amorphous La63Zr16Hf12Ti9 oxide was studied in r2SCAN+rVV10 (remark: a learned potential made the glass), where its harmonic heat capacity at 500 K equals 0.399 J g⁻¹ K⁻¹ and its harmonic heat capacity at 600 K equals 0.409 J g⁻¹ K⁻¹.
amorphous Ga42Ge30W20In8 oxide was studied in r2SCAN+rVV10 (remark: a learned potential made the glass), where its harmonic heat capacity at 500 K equals 0.498 J g⁻¹ K⁻¹ and its harmonic heat capacity at 600 K equals 0.518 J g⁻¹ K⁻¹.
non-crystalline Co0.35Fe0.3Si0.12P0.23 was studied in r2SCAN (remark: a learned potential made the glass), where its harmonic heat capacity at 100 K equals 0.239 J g⁻¹ K⁻¹, its harmonic heat capacity at 150 K equals 0.341 J g⁻¹ K⁻¹, its harmonic heat capacity at 200 K equals 0.401 J g⁻¹ K⁻¹, its harmonic heat capacity at 250 K equals 0.437 J g⁻¹ K⁻¹, its harmonic heat capacity at 300 K equals 0.460 J g⁻¹ K⁻¹ and its harmonic heat capacity at 400 K equals 0.485 J g⁻¹ K⁻¹.
B0.57Ca0.18Si0.16Al0.09O1.49 glass was studied in r2SCAN+rVV10 (remark: a learned potential made the glass), where its harmonic heat capacity at 100 K equals 0.308 J g⁻¹ K⁻¹, its harmonic heat capacity at 150 K equals 0.465 J g⁻¹ K⁻¹, its harmonic heat capacity at 200 K equals 0.598 J g⁻¹ K⁻¹, its harmonic heat capacity at 250 K equals 0.711 J g⁻¹ K⁻¹, its harmonic heat capacity at 300 K equals 0.808 J g⁻¹ K⁻¹ and its harmonic heat capacity at 400 K equals 0.959 J g⁻¹ K⁻¹.
Within r2SCAN+rVV10, Si–N glass (62 at.% Si and 38 at.% N, 2.821 g/cc) (remark: a learned potential made the glass) is found to have a harmonic heat capacity at 500 K of 0.906 J g⁻¹ K⁻¹ and a harmonic heat capacity at 600 K of 0.956 J g⁻¹ K⁻¹.
In0.7Sn0.18W0.12O1.77 glass was studied in r2SCAN+rVV10 (remark: a learned potential made the glass), where its harmonic heat capacity at 500 K equals 0.409 J g⁻¹ K⁻¹ and its harmonic heat capacity at 600 K equals 0.422 J g⁻¹ K⁻¹.
Within r2SCAN+rVV10, Al0.53Hf0.36Si0.11O1.735 glass (remark: a learned potential made the glass) is found to have a harmonic heat capacity at 100 K of 0.149 J g⁻¹ K⁻¹, a harmonic heat capacity at 150 K of 0.239 J g⁻¹ K⁻¹, a harmonic heat capacity at 200 K of 0.315 J g⁻¹ K⁻¹, a harmonic heat capacity at 250 K of 0.376 J g⁻¹ K⁻¹, a harmonic heat capacity at 300 K of 0.424 J g⁻¹ K⁻¹ and a harmonic heat capacity at 400 K of 0.489 J g⁻¹ K⁻¹.
Within r2SCAN+rVV10, amorphous Zn54Ga29Al17 oxide (remark: a learned potential made the glass) is found to have a harmonic heat capacity at 100 K of 0.232 J g⁻¹ K⁻¹, a harmonic heat capacity at 150 K of 0.335 J g⁻¹ K⁻¹, a harmonic heat capacity at 200 K of 0.417 J g⁻¹ K⁻¹, a harmonic heat capacity at 250 K of 0.479 J g⁻¹ K⁻¹, a harmonic heat capacity at 300 K of 0.525 J g⁻¹ K⁻¹ and a harmonic heat capacity at 400 K of 0.585 J g⁻¹ K⁻¹.